Calculated properties

1. amorphous oxide of Ga and Zn in the atomic ratio 1:1, O atom (bonded to 2 Ga and 1 Zn at 1.84 to 1.94 Å), melt-quench model no. 7, without defects: r2SCAN with semicore states (remark: such values missed their lab check; a learned potential made the glass) electric quadrupole coupling constant C_Q of the O-17 nucleus 4.09 MHz
2. near-interfacial V_Si center in a Si4O5N2-on-Si(001) stack, 3.4 Å on the Si side of interface 1, site bonded to 4 Si atoms: TASK (remark: one site in one model; a nearby site is lower; a lower state of another sort isn't counted; not converged with the cell's size; the same calculation in HSE06 missed its lab check) E_t − E_v (-1/-2), Si 0.99 eV